Calculated properties

We ran r2SCAN+rVV10 on the (001) surface plane of monoclinic ordered ZnSnSb0.5P1.5 [C2] (a half layer of Sb termination above Zn, from the bulk band edges) and found that its EA is 3.83 eV.